Computed values

GGA-PBE predicts that Sn4CuAu3 (space group P-3m1) (+2% biaxial strain in the (0001) plane) has an a-axis lattice constant of 4.446 angstrom, a unit-cell parameter c of 10.87 angstrom, a mass density of 10.07 g cm⁻³, a mean nearest-neighbour (NN) spacing of 2.771 angstrom, a minimum distance from Sn to its nearest neighbors of 2.839 angstrom and a longest Sn bond length in the first coordination shell of 2.941 angstrom. GGA-PBE predicts that LiAuCuAl (space group No. 216) has a calculated VBM–CBM gap of 0.00 eV. LAK predicts that Ta3V3N4 (space group No. 99) has an electronic density of states near the Fermi level (within about 0.2 eV) of 0.391 states/eV per atom. GGA-PBE gives Pb2ZrTiO6 (space group No. 123) (P4/mmm starting geometry) a formation energy of -2.37 eV per atom. GGA-PBE gives ilmenite-type LiNbO3 (+1.2% (10-10) biaxial strain) a calculated E_g^dir of 3.955 eV. Experiment gives unstrained LiNbO3 (R3c) a smallest direct gap of 3.9 eV (single crystal, 298 K, direct transition). GGA-PBE gives TiCo2Bi (space group No. 225) (remark: without LO-TO splitting) a highest Γ-point phonon frequency of 172 cm-1. GGA-PBE gives TaNbC2 (space group Imm2) an electronic density of states near the Fermi level (within about 0.2 eV) of 0.841 states/eV per atom and a mean Fermi velocity ⟨v_F⟩ of 3.110 10⁵ m/s. r2SCAN meta-GGA gives HfZrNb2O8 (space group No. 25) (+2.25% (001) biaxial strain) a calculated VBM–CBM gap of 0.00 eV. GGA-PBE gives AlGa (space group No. 123) (6 GPa) a mean Fermi velocity ⟨v_F⟩ of 15.16 10⁵ m/s. GGA-PBEsol predicts that La2CoSnO6 (space group No. 123) (6 GPa) (remark: doubtful: the k-mesh, or the interpolation on it, may be too coarse) has an electronic density of states near the Fermi level (within about 0.2 eV) of 0.167 states/eV per atom and a DOS spin polarization near E_F of -18.24 %. r²SCAN+rVV10 gives GeSb2S4 (space group No. 160) (uniaxial [0001] strain of +1%, laterally clamped) (remark: doubtful: the gap is so narrow that the bands may be inverted) a conduction-band effective mass of 0.26 mₑ. EAM (force field) gives Fe9PtPd2 (space group No. 123) (+1% (001) biaxial strain) an atomic volume of 12.4 Å^3/atom. MACE-MPA-0 (machine-learned potential) gives CdHgSSe (space group R3m) (-1.5% uniaxial strain along [0001]) an atomic volume of 28.5 Å^3/atom. GGA-PBE gives YAl3N4 (space group P3m1) (on the lattice of InAl3N4) a lowest optical phonon frequency at Γ (imaginary shown as negative) of 71.77 cm-1 and a mean electronic dielectric constant ε_∞ of 5.674. DFT-LDA gives FeOCl (space group No. 13) a largest single-site spin moment (m_max) of 3.778 Bohr magnetons. DFT-LDA gives RbVCl3 (space group No. 194) (+2.25% (0001) biaxial strain) (remark: without LO-TO splitting) a highest Γ-point phonon frequency of 341 cm-1.